Simulation summary

When neutral gallium on the phosphorus site in Ga₃AlPAs₃ in #6 (32-atom simulation cell) is calculated with PBEsol, the average displacement of first-nearest-neighbor atoms away from the defect site is 0.058 Å and the largest atomic shift in the host crystal is 0.140 Å.
When Bi substituting for Ge in GeSi7 in R3 (1 in 4) is calculated with r²SCAN, the ΔE_sub is 1.24 eV.
We ran PET-OMAD-S (machine-learned potential) on Mg substituting for Li in LiZnN in F-43m (1 in 16) and found that its ΔE_sub is 0.60 eV.
We ran PBEsol on the (112̄0) facet of Cd₂ZnSTe₂ in #156 (8.6 Å thick layer) and found that its calculated direct band gap is 1.472 eV.